Computed values

crystal; symmetry; case; theory; energy relative to the unstrained cell [meV/atom]; uniaxial stress, positive in tension [GPa]
trigonal MoW3B8; No. 156; +0.8% [0001] uniaxial strain; MACE-MPA-0 (machine-learned potential); 0.898; 3.849